First-principles data

FeCrW2Mn12 (space group Imm2, no. 44) | PBEsol | bulk modulus B_0: 255 GPa
K2PdZnCdCl8 (space group Cm) | PBEsol | density: 3.282 g/cm³ | average nearest-neighbour interatomic distance: 2.422 Å | lattice parameter a: 11.16 Å | length of lattice vector b: 6.579 Å | length of lattice vector c: 9.359 Å | β (conventional cell): 107.9 deg
Al4Pd5Ta (space group P4/mmm, no. 123), (110)-oriented surface, 6.3 Å thick film | optPBE-vdW | E_vac − E_F: 4.8 eV
GaIn7Se6S2 (space group P3m1, no. 156), Pb_In (site 2 of 7), 1 out of 21 | r2SCAN+rVV10 | net spin magnetisation per cell: 1 Bohr magnetons | largest on-site spin moment: 0.126 Bohr magnetons
InMg7 (space group C2/m, no. 12), Ag_In, 1 out of 4 | r2SCAN+SOC | near-Fermi-level density of states (DOS, window half-width ≈ 0.4 eV): 0.379 states/eV per atom
Ga3In3STe5 (space group Cm, no. 8), two-dimensional crystal, 1 monolayer | rVV10 | cleaving energy: 0.3 J/m2
NbCo3C4 (space group Pm-3m) | r2SCAN | calculated band-gap energy: 0.0 eV
SnHgS (space group P3m1, no. 156), (11-20)-oriented surface, 7.9 Å thick film | HSE06 | VBM depth below vacuum: 5.1 eV
NiTi4C2 (space group Cmcm, no. 63), Mn_Ni, 1 out of 6 | r2SCAN+rVV10 | near-Fermi-level density of states (DOS, window half-width ≈ 0.4 eV): 0.536 states/eV per atom
GaIn2P3 (space group P21, no. 4), Cd_In (site 2 of 2), 1 out of 8 | r2SCAN | ΔE_sub: 1.1 eV
CoTaGe (space group F-43m, no. 216), Ru_Co, 1 out of 8 | BEEF-vdW | calculated width of the largest electronic gap close to E_F: 0.873 eV | calculated HOMO-LUMO gap: 0.000 eV
NiCo2Fe (space group P4mm, no. 99), (110)-oriented surface, 7.0 Å thick film | r2SCAN | magnetization M: 1.8 Bohr magnetons per atom
GaPd2Pt3 (space group C2/m, no. 12), (010)-oriented surface, 8.4 Å thick film | r2SCAN | near-Fermi-level density of states (DOS, window half-width ≈ 0.2 eV): 1.128 states/eV per atom
Ga4AlPSb4 (space group R3m), (11-20) surface, 6.4 Å film | LDA | electron affinity (EA): 4.8 eV
Cd2GeAs4 (space group Pnma, no. 62), Mn_Ge, 1 out of 4 | r2SCAN (remark: doubtful: the moment doesn't fit the electron count, so bands are partly filled on this k-mesh) | net spin magnetisation per cell: 3.545 Bohr magnetons | largest on-site spin moment: 3.845 Bohr magnetons
Cd4PbTe5 (space group Imm2, no. 44), (100)-oriented surface, 9.2 Å thick film | LDA | VBM depth below vacuum: 5.2 eV
Ga4CuNi3Ca2 (space group P-4m2, no. 115), Cu_Ni (q = 0) (5-fold site), calculated in a cell of 30 atoms | HISS | near-Fermi-level density of states (DOS, window half-width ≈ 0.4 eV): 0.382 states/eV per atom
La2BaSe3 (space group P-3m1, no. 164), La_Ba (q = 0), 24-atom cell, μ_i = μ_i(pure element) | PET-MAD-S 1.6 (machine-learned potential) | ΔE_f: 0.6 eV
Y6Ga2Al (space group P-62m), (10-10) surface, 20.2 Å film | PBEsol | near-Fermi-level density of states (DOS, window half-width ≈ 0.2 eV): 1.403 states/eV per atom
Mg2YAg (space group F-43m), (110) surface, 7.4 Å film | HSEsol+SOC | calculated band-gap energy: 0.0 eV
Al4Sc5La (space group P4/mmm, no. 123), (110)-oriented surface, 9.5 Å thick film | r2SCAN+SOC (remark: doubtful: it includes the strain energy of another functional's geometry) | surface energy σ: 1.3 J/m2
PbSn5SeS5 (space group P1) | r2SCAN (remark: doubtful: it relaxed to a cell whose proportions differ from the given one's by over 8%) | electron effective mass m*: 0.41 m_e
V8N (space group P42/mnm, no. 136), (100)-oriented surface, 17.2 Å thick film | LDA | near-Fermi-level density of states (DOS, window half-width ≈ 0.2 eV): 1.085 states/eV per atom
Cu13Au3 (space group Amm2, no. 38), Ga_Au (next to 2 Au and 10 Cu), 1 out of 6 | PET-OMat-S (machine-learned potential) | ΔE_sub: -0.3 eV